r2SCAN+D3(BJ) run on SnSSe (P63mc), 2D sheet, 2 layers (remark: doubtful) finished: CBM depth below vacuum = 5.54 eV
HSE06 run on BN (P-6m2), sheet, 5 layers finished: CBM depth below vacuum = 0.91 eV [experiment: BN (cubic, F-43m): electron affinity -0.3 eV]
LDA run on tetragonal PbO, 2D sheet, 1 layer finished: CBM depth below vacuum = 2.40 eV
HSE06 run on WS2, neutral S-on-W antisite in a sheet, 36-atom cell finished: CBM depth below vacuum = 4.70 eV
PBEsol run on ordered Sc0.5Ga0.5N (P3m1), (11-20) surface plane, 8.4 Å film finished: CBM depth below vacuum = 2.55 eV
r2SCAN run on Mo4Se5STe2, 2D sheet (remark: doubtful) finished: CBM depth below vacuum = 3.91 eV
r2SCAN run on KAlMo2O8 (P-3m1), (10-10) surface, 9.7 Å film finished: CBM depth below vacuum = 5.84 eV
BLYP run on rock-salt YN (Fm-3m), (0 0 1) surface plane, 14.6 Å film finished: CBM depth below vacuum = 2.35 eV
PBEsol run on ordered MgSe0.75Te0.25 (Cm), (0 1 0) surface plane, 4.3 Å film finished: CBM depth below vacuum = 3.29 eV
HSE06 run on H2Cd2O2BrCl (P3m1), (11-20) surface plane, 3.7 Å film finished: CBM depth below vacuum = 3.54 eV
HSE06@PBE run on Hg3AsSe3SI (P63mc), 2D sheet, 3 layers (remark: doubtful) finished: CBM depth below vacuum = 3.73 eV
LDA run on ordered Sn0.5Si0.5O2 (Pmn21), (1 0 0) surface plane, 4.4 Å film finished: CBM depth below vacuum = 7.02 eV